* VTi₃C₂N₂ (R3̄m): PBEsol mean density of states in a window of roughly ±0.2 eV centred on EF 0.392 states/eV per atom, Voigt–Reuss–Hill shear modulus 204.0 GPa, E_Hill 496.9 GPa, single-crystal elastic constant C11 556.8 GPa, single-crystal elastic constant C12 153.8 GPa, single-crystal elastic constant C13 172.0 GPa
* ScY₂MgN (P4/mmm): WC mean density of states in a window of roughly ±0.2 eV centred on EF 0.716 states/eV per atom